Simulation summary

orthorhombic La$_2$TiO$_5$ / Boltzmann equation in r2SCAN / share of the lattice thermal conductivity that is tunnelling between modes at 300 K by the Boltzmann equation in r2SCAN: 20.32 % / ratio of the best direction's lattice thermal conductivity to the worst's at 300 K by the Boltzmann equation in r2SCAN: 2.28 / lattice thermal conductivity in r2SCAN at 300 K in the worst direction: 1.91 W/(m K) / mean width of the phonons, as a share of their frequency, at 300 K by the Boltzmann equation in r2SCAN: 4.48 % / mean lattice thermal conductivity at 300 K by the Boltzmann equation in r2SCAN: 2.78 W/(m K)
CdSbP (C2) / Boltzmann equation in r2SCAN+rVV10 / share of the lattice thermal conductivity that is tunnelling between modes at 300 K by the Boltzmann equation in r2SCAN: 2.00 % / ratio of the best direction's lattice thermal conductivity to the worst's at 300 K by the Boltzmann equation in r2SCAN: 1.53 / lattice thermal conductivity in its worst direction at 300 K by the Boltzmann equation in r2SCAN: 2.16 W/(m K) / mean width of the phonons, as a share of their frequency, at 300 K by the Boltzmann equation in r2SCAN: 2.10 % / mean lattice thermal conductivity in r2SCAN with dispersion forces at 300 K: 2.57 W/(m K)
Cd3Ga2Te6 (C2) / Boltzmann equation in r2SCAN / share of the lattice thermal conductivity that is tunnelling between modes at 300 K by the Boltzmann equation in r2SCAN: 2.22 % / ratio of the best direction's lattice thermal conductivity to the worst's at 300 K by the Boltzmann equation in r2SCAN: 1.23 / lattice thermal conductivity in r2SCAN at 300 K in the worst direction: 2.39 W/(m K) / mean width of the phonons, as a share of their frequency, at 300 K by the Boltzmann equation in r2SCAN: 1.55 % / mean lattice thermal conductivity at 300 K by the Boltzmann equation in r2SCAN: 2.60 W/(m K)
stannite Cu$_2$CdSiTe$_4$ (I$\bar{4}$2m) / Boltzmann equation in r2SCAN / share of the lattice thermal conductivity that is tunnelling between modes at 300 K by the Boltzmann equation in r2SCAN: 1.96 % / ratio of the best direction's lattice thermal conductivity to the worst's at 300 K by the Boltzmann equation in r2SCAN: 1.28 / lattice thermal conductivity in its worst direction at 300 K by the Boltzmann equation in r2SCAN: 4.12 W/(m K) / mean width of the phonons, as a share of their frequency, at 300 K by the Boltzmann equation in r2SCAN: 1.50 % / mean lattice thermal conductivity in r2SCAN at 300 K: 4.89 W/(m K)
BeO (P4$_2$/mnm) / Boltzmann equation in r2SCAN / share of the lattice thermal conductivity that is tunnelling between modes at 300 K by the Boltzmann equation in r2SCAN: 0.16 % / ratio of the best direction's lattice thermal conductivity to the worst's at 300 K by the Boltzmann equation in r2SCAN: 1.84 / lattice thermal conductivity in its worst direction at 300 K by the Boltzmann equation in r2SCAN: 160.80 W/(m K) / mean width of the phonons, as a share of their frequency, at 300 K by the Boltzmann equation in r2SCAN: 0.28 % / mean lattice thermal conductivity in r2SCAN at 300 K: 206.1 W/(m K); vs observed: BeO (P63mc): thermal conductivity = 272 W/(m K) (ceramic, 300 K, 2% porosity)
La2(CN2)3 (C2/m) / Boltzmann equation in r2SCAN / share of the lattice thermal conductivity that is tunnelling between modes at 300 K by the Boltzmann equation in r2SCAN: 4.60 % / ratio of the lattice thermal conductivity in r2SCAN at 300 K in the best direction to that in the worst: 2.24 / lattice thermal conductivity in r2SCAN at 300 K in the worst direction: 3.42 W/(m K) / mean width of the phonons, as a share of their frequency, in r2SCAN at 300 K: 3.0 % / mean lattice thermal conductivity at 300 K by the Boltzmann equation in r2SCAN: 5.15 W/(m K)
Cd2GeO4 (Pnma) / Boltzmann equation in r2SCAN / share of the lattice thermal conductivity that is tunnelling between modes at 300 K by the Boltzmann equation in r2SCAN: 11.21 % / ratio of the lattice thermal conductivity in r2SCAN at 300 K in the best direction to that in the worst: 1.41 / lattice thermal conductivity in r2SCAN at 300 K in the worst direction: 1.61 W/(m K) / mean width of the phonons, as a share of their frequency, in r2SCAN at 300 K: 3.2 % / mean lattice thermal conductivity at 300 K by the Boltzmann equation in r2SCAN: 1.89 W/(m K)
monoclinic Dy2O3 (C2/m) / Boltzmann equation in r2SCAN / share of the lattice thermal conductivity that is tunnelling between modes at 300 K by the Boltzmann equation in r2SCAN: 12.00 % / ratio of the best direction's lattice thermal conductivity to the worst's at 300 K by the Boltzmann equation in r2SCAN: 1.33 / lattice thermal conductivity in its worst direction at 300 K by the Boltzmann equation in r2SCAN: 3.43 W/(m K) / mean width of the phonons, as a share of their frequency, in r2SCAN at 300 K: 3.9 % / mean lattice thermal conductivity at 300 K by the Boltzmann equation in r2SCAN: 3.90 W/(m K)
scheelite GdVO$_4$ / Boltzmann equation in r2SCAN / share of the lattice thermal conductivity that is tunnelling between modes at 300 K by the Boltzmann equation in r2SCAN: 5.03 % / mean width of the phonons, as a share of their frequency, at 300 K by the Boltzmann equation in r2SCAN: 1.66 %
LN-type ZnTiO$_3$ / Boltzmann equation in r2SCAN / share of the lattice thermal conductivity that is tunnelling between modes at 300 K by the Boltzmann equation in r2SCAN: 11.20 % / ratio of the best direction's lattice thermal conductivity to the worst's at 300 K by the Boltzmann equation in r2SCAN: 1.10 / lattice thermal conductivity in its worst direction at 300 K by the Boltzmann equation in r2SCAN: 5.12 W/(m K) / mean width of the phonons, as a share of their frequency, at 300 K by the Boltzmann equation in r2SCAN: 3.35 % / mean lattice thermal conductivity in r2SCAN at 300 K: 5.29 W/(m K)
CaSnO3 (Pnma) / Boltzmann equation in r2SCAN / share of the lattice thermal conductivity that is tunnelling between modes at 300 K by the Boltzmann equation in r2SCAN: 8.00 % / ratio of the best direction's lattice thermal conductivity to the worst's at 300 K by the Boltzmann equation in r2SCAN: 1.07 / lattice thermal conductivity in its worst direction at 300 K by the Boltzmann equation in r2SCAN: 6.58 W/(m K) / mean width of the phonons, as a share of their frequency, at 300 K by the Boltzmann equation in r2SCAN: 2.00 % / mean lattice thermal conductivity in r2SCAN at 300 K: 6.9 W/(m K); vs observed: thermal conductivity = 0.03 W/(cm K) (ceramic, 337.4 K, sample density 5.08 g/cm3, water absorption 0.57%, longitudinal heat flow)
zircon-type YAsO$_4$ (I4$_1$/amd) / Boltzmann equation in r2SCAN / share of the lattice thermal conductivity that is tunnelling between modes at 300 K by the Boltzmann equation in r2SCAN: 3.33 % / ratio of the best direction's lattice thermal conductivity to the worst's at 300 K by the Boltzmann equation in r2SCAN: 1.62 / lattice thermal conductivity in its worst direction at 300 K by the Boltzmann equation in r2SCAN: 11.10 W/(m K) / mean width of the phonons, as a share of their frequency, at 300 K by the Boltzmann equation in r2SCAN: 1.23 % / mean lattice thermal conductivity at 300 K by the Boltzmann equation in r2SCAN: 13.39 W/(m K) / mean lattice thermal conductivity in r2SCAN at 300 K in grains of 20 nm: 5.43 W/(m K)